α-cristobalite SiO2(101) with 4.9 single silanols per nm², reaction O-Ru(C5H5)* + N2H4 → O-Ru(NHNH2)* + CpH (co-reactant's ligand exchange; following O-H* + RuCp2 → O-Ru(C5H5)* + CpH; the grafted Ru is bonded to one O and one OH of the surface), 1.63 nm² cell | ωB97M-V//r2SCAN+rVV10 (remark: r2SCAN+rVV10 missed its lab check on barriers; a spin crossing wasn't calculated) | reaction barrier, largest energy increase from a minimum to a saddle: 1.78 eV | ΔE<sub>TS</sub> with reactants at infinite separation as reference: 0.29 eV
amorphous Si3N4 with 4.3 NH2 and 4.3 NH per nm², etch step (*N)3Si(NH2) + HF(g) + NH3(g) → (*N)3SiF + NH3(g) + NH3(g) (HF replacing NH2, with NH3 as the proton's relay), at the Si that starts bonded to N at 1.72, N at 1.75, N at 1.77 and N at 1.77 Å, whose 1.72 Å bond breaks, 1.16 nm² cell | RPBE//r2SCAN+rVV10 (remark: r2SCAN+rVV10 missed its lab check on barriers; its edge-sharing tetrahedra may be unusually reactive; one patch of a glass that a learned potential made; one site of one small amorphous model; the barrier may be largely the molecule's release from another site; the surface is metastable, as it has a lower form) | intrinsic activation barrier (referenced to the adsorbed reactants): 1.41 eV
Ge(001) 2×1 surface without co-adsorbates, reaction H* + H* → H2(g) (recombinative desorption) at facing atoms of two dimer rows (Ge-H and Ge-H), 2.56 nm² cell | r2SCAN+rVV10 (remark: this method missed its lab check on barriers) | activation energy: 1.86 eV | reverse barrier from the adsorbed products: 1.08 eV